Computed values

LDA (VWN) predicts that Ag substituting for Sc in Sc (Fm-3m) (1 in 27) (remark: doubtful: the k-mesh, or the interpolation on it, may be too coarse) has a density of states within about 0.4 eV of the Fermi level of 1.770 states/eV per atom.
PBEsol predicts that the Sb_{Si} defect (site 1 of 4) in TiTaSi₄ (C2) (1 of 20 replaced) has a density of states within about 0.4 eV of the Fermi level of 0.457 states/eV per atom.